Simulation summary

Compound, Symmetry, Theory, Remark, net spin moment [μ_B/atom]
Bi10Se3, R-3m, HSE06+D3, -, 0.00
CaKP, "P4/nmm, No. 129", DFT-r2SCAN, -, 0.00
α-ZnK₂Br₄, -, r²SCAN+rVV10, -, 0.00
Au₁₅Ag₂₀V, "Pmm2, No. 25", DFT-r2SCAN, -, 0.10
Hg₂₇SeS₂₆, "F-43m, No. 216", HSEsol, -, 0.00
PbO, "Pmn2₁, No. 31", r²SCAN+rVV10, -, 0.00
MoTi₁₅, "P-6m2, No. 187", DFT-r2SCAN, -, 0.00
Sr2Ir3O8, R-3m, DFT-r2SCAN, the magnetic order is undecided, 0.07